DFT results

non-crystalline SiO₂ with 4.1 OH nm⁻², on which O-H* + MoOF₄ → O-MoOF₃* + HF has taken place, reaction MoOF3* + H2 → MoHOF2* + HF, 1.45 nm² cell | rev-vdW-DF2//r²SCAN+rVV10 (remark: not checked against measurements; one patch of a glass that a learned potential made; the slab has a lower form) | barrier height measured from the adsorbed state 1.74 eV | ETS relative to the separated reactants 1.63 eV | reaction energy from the separated reactants to the adsorbed products 1.24 eV | ΔE_rxn (separated reactants → separated products) 1.32 eV | energy of desorption of the volatile product 0.08 eV
bare Ru(0001), HfCl4 adsorbed on a full inhibitor layer of butylphosphonic acid (bound by BuPO3H2 → PC4H10O3* + ½ H2; 5.7 per nm²), 1.57 nm² cell | rev-vdW-DF2//r²SCAN+rVV10 (remark: not checked against measurements; the reference layer relaxed to a lower form) | ΔE_ads for the molecularly adsorbed state (negative = stable) -0.38 eV
bare Co(0001) surface, ordered monolayer of the phosphonic acid C4H11O3P (R-PO(OH)2 → RPO3* + H2, R = butyl) | rev-vdW-DF2 (remark: not checked against measurements; a small difference, which magnifies errors) | reaction energy ΔEr per molecule inserted into the monolayer (from 3.17 to 3.81 molecules/nm², negative if downhill) 0.8 eV | reaction energy ΔEr per molecule inserted into the monolayer (from 3.81 to 4.76 molecules/nm², negative if downhill) -3.7 eV
(0001) surface of wurtzite CoO bearing 5.7 bridging OH groups per square nanometre, representing cobalt native oxide, reaction O-H* + RuCp2 → O-Ru(C5H5)* + CpH (RuCp2 = bis(cyclopentadienyl)ruthenium), 1.40 nm² cell | HSE06-D3(BJ)//r²SCAN+rVV10 (remark: r2SCAN+rVV10 missed its lab check on barriers) | barrier height measured from the adsorbed state 2.18 eV | ETS relative to the separated reactants 1.41 eV